| formula | symmetry | theory | result |
|---|---|---|---|
| Ga6 O12 Sr4 Te1 | I-43m, cubic | HSE06 hybrid DFT | calculated Eg^dir 3.15 eV; calculated Eg^SOC 2.96 eV |
| La1 Na1 O6 Sr1 Zn3 | Pna21, orthorhombic | HSE06 hybrid DFT | calculated Eg^dir 3.71 eV |